Compound	Symmetry	System	Method	Remark	Surface energy σ [J m-2]
Al$_3$B$_2$As$_5$	I$\bar{4}$m2	(100) face, 5.6-Å-thick slab	DFT-LDA	doubtful: it includes the strain energy of another functional's geometry	1.05
Nb$_3$W$_4$	R$\bar{3}$m	(0001) face, 12.9-Å-thick slab	WC	doubtful: it includes the strain energy of another functional's geometry	3.37